According to r²SCAN, Li2BaSi (Pmmn) has an imaginary part of the interband dielectric function at 3 eV of 12 and an imaginary part of the interband dielectric function at 5 eV of 4.2.